Simulation summary

low-cristobalite SiO₂ (101) facet terminated by single silanols at 4.9/nm², C atom (in C8H19HfN2; bonded to H, N, C and Hf) of the adsorbed product of the step O-Hf(NEt2)3* → O-Hf(NEt2)(NEtCHMe)* + HNEt2 (earlier: Hf(NEt2)4 binds at O-H and loses NEt2 as HNEt2), 0.61 nm⁻² coverage by PBEsol ΔSCF on r2SCAN+rVV10 geometries (remark: its lab check passed, but had no case like this; the product may have lower forms) → C 1s binding energy (referenced to the vacuum level of the adsorbate-free surface, calibrated to one measured line) 288.94 eV